Computed values

Calculations on V_O + S near the interface of a-HfO2 on a-In2O3 (at a depth of 0.0 Å in amorphous HfO2 from interface 1) with r2SCAN meta-GGA (remark: one site in one model; the glass itself may hold the carrier; the defect moves or rebonds away from this site; includes a wider rearrangement of the stack; an unsure charge correction; its depth differs with its charge; the same calculation in HSE06 missed its lab check) yield a (+6/+4) charge transition level above the a-In2O3 VBM of 0.82 eV and a (+4/0) charge transition level above the a-In2O3 VBM of 1.10 eV.